Computed values

When the Al_Mg defect in ordered Mg0.5Cd0.5SnAs2 (I-4) is calculated with HSE06 hybrid DFT (remark: further charges may be stable), the trap level Et − Ev (1+/0) is 0.84 eV and the trap depth Ec − Et (1+/0) is 0.00 eV.
We ran r²SCAN with HSE06 band edges on the Mo_V defect in Mg2VN3 (Cmc2_1) (remark: further charges may be stable) and found that its trap level Et − Ev (1+/0) is 2.42 eV and its trap depth Ec − Et (1+/0) is 0.63 eV.
When the Ir_Zn defect in ZnInGaO4 (R3m) is calculated with DD-RSH-CAM (remark: further charges may be stable), the emission linewidth at 300 K for electron capture by the +3 charge state is 0.78 eV.
When an excess electron self-trapped as a small polaron in ordered CdTe0.25Se0.75 (Pmm2) is calculated with r²SCAN+rVV10 (remark: no self-trapped carrier was found), the energy gain of the trapped state over the delocalized state is 0.00 eV.
We ran r2SCAN meta-GGA on Ta on Hf's site next to a vacancy of O in HfZrO4 (Pc) (an ordered alloy) (remark: some electrons of Ta_Hf(-3) may be the host's own) and found that its E_bind ((Ta_Hf–Vac_O)³⁻ formed from Ta_Hf³⁻ + Vac_O⁰, energy cost of separating the pair) is 1.25 eV.
We ran r2SCAN meta-GGA on the (11-20) surface plane of Sr3MgPtO6 (R-3c) (2 Sr termination above 2 O, from the bulk band edges) and found that its conduction band minimum below the vacuum level is 0.06 eV.
When the Vac_P defect in In2O(PO4) (P-1) (in the growth that favours it most) is calculated with r²SCAN with HSE06 band edges, the E_form (EF at midgap) is 7.23 eV.
When the (011) surface of HfTi2Mn (Immm) (ending in half a plane of Hf over Ti) is calculated with r2SCAN meta-GGA, the scalar surface stress ½ Tr f (positive if tensile) is 2.5 N/m.
We ran r2SCAN meta-GGA on the (0001) surface plane of VCr3Al2C2 (P3m1) (Al termination above Cr, C, Cr, Al and Cr and, on the other side, V termination above C) and found that its mean surface energy γ is 2.50 J m⁻² and its average of the principal surface stresses (mean of both faces, tension positive) is 0.8 N/m.
We ran r2SCAN meta-GGA on the (001) surface plane of Sc2Cr4Al3C3 (C2/c) (Sc termination above 2 Cr and, on the other side, 3 Al termination above Sc) and found that its mean surface energy γ is 1.86 J m⁻² and its average of the principal surface stresses (mean of both faces, tension positive) is -0.5 N/m.
When the (110) surface plane of L12 Fe3Al (half a plane of Fe termination above FeAl) is calculated with r2SCAN meta-GGA, the scalar surface stress ½ Tr f (positive if tensile) is 2.1 N/m.
We ran r²SCAN+rVV10 with HSE06 band edges on the I_Te defect in ZnTe and found that its trap level Et − Ev (1+/0) is 2.30 eV and its trap depth Ec − Et (1+/0) is 0.02 eV.
When the (010) surface of HgZn3Se4 (Pmn21) (ending in HgZnSe over Se) is calculated with r²SCAN+rVV10, the scalar surface stress ½ Tr f (positive if tensile) is 0.3 N/m.
When the (10-11) surface plane of Sc3AlO6 (R-3) (half a plane of Sc termination above O and ScO2, from the bulk band edges) is calculated with r2SCAN meta-GGA, the E_vac − E_VBM is 6.66 eV.
When the N_O defect in monoclinic LaNbO4 (site 8f at 0.24 0.47 0.18) is calculated with r²SCAN with HSE06 band edges, the emission linewidth at 300 K for electron capture by the 0 charge state is 0.66 eV.
We ran r²SCAN with HSE06 band edges on the Vac_Zr defect in Zr3O3N2 (Cm) (site 2a at 0 0 0) and found that its trap level Et − Ev (2+/1+) is 0.86 eV and its trap depth Ec − Et (2+/1+) is 3.02 eV.